DFT results

MgCdSi$_{2}$P$_{4}$ [I$\bar{4}$, #82], Sb on the Si site
functional: the study of a defect (r2SCAN, against HSE06's band edges)
mid-gap defect formation energy in the most favourable chemical-potential limit: 1.06 eV
ΔH$_{f}$ of the defect at E$_{F}$ = E$_{VBM}$ + E$_{g}$/2 on its energetically preferred site, in its most favorable growth limit: 1.06 eV

In3GaP4 [P-43m], Cd on In's site
functional: the study of a defect (r2SCAN, against HSE06's band edges)
mid-gap defect formation energy in the most favourable chemical-potential limit: 0.37 eV

InAlN$_{2}$ [Pmc2$_{1}$, #26], Sr on the Al site
functional: the study of a defect (r2SCAN, against HSE06's band edges)
mid-gap defect formation energy in the most favourable chemical-potential limit: 3.52 eV

O1-nickel dioxide [P$\bar{3}$m1, #164], Ga on the Ni site
functional: the study of a defect (r2SCAN+rVV10, against HSE06's band edges)
mid-gap defect formation energy in the most favourable chemical-potential limit: 1.59 eV